Q: What does transition-state theory on optB88-vdW//r2SCAN+rVV10 (no better than guessing on published processes) give for the initial uptake of MoO2Br2 with no inhibitor on bare Mo(110) vs. monoclinic ZrO2(-111) hydroxylated to 4.5 nm⁻² bridging OH (at 10 Pa precursor) (remark: r2SCAN+rVV10 missed its lab check on sticking probabilities; first steps on ideal surfaces, not a film's selectivity; this approach missed its lab check on selectivity; uptake on Mo(110) may be too high; uptake on ZrO2 may be too high)?
A: The orders of magnitude by which uptake on Mo(110) is faster than on ZrO2 at 250 °C is 0.0, the orders of magnitude by which uptake on Mo(110) is faster than on ZrO2 at 400 °C is 0.0 and the orders of magnitude by which uptake on Mo(110) is faster than on ZrO2 at 550 °C is 0.0.